Formula  Case  Method  Remark  Result
Sb at an Hf site in a-Hf41Si11N48  avg. over sites  PBEsol on r2SCAN geometries  not checked against measurements; a learned potential made the glass; some hops differ from the host atom's; only 2 sites gave a value; sites were chosen for an easy hop of the host's atom  binding energy to a neighbouring Hf vacancy (positive if they attract) -0.58 eV; activation energy of the vacancy hop relative to Hf's own (barrier difference less binding) -0.30 eV
Y at an Hf site in a-Hf41Si11N48  avg. over sites  PBEsol on r2SCAN geometries  not checked against measurements; a learned potential made the glass; sites were chosen for an easy hop of the host's atom  binding energy to a neighbouring Hf vacancy (positive if they attract) 0.22 eV; barrier to hop into a neighbouring Hf vacancy 1.33 eV; activation energy of the vacancy hop relative to Hf's own (barrier difference less binding) -0.66 eV
Ru at an Hf site in a-Hf41Si11N48  avg. over sites  r²SCAN  not checked against measurements; a learned potential made the glass; some hops don't start from their lowest state; sites were chosen for an easy hop of the host's atom  binding energy to a neighbouring Hf vacancy (positive if they attract) -0.76 eV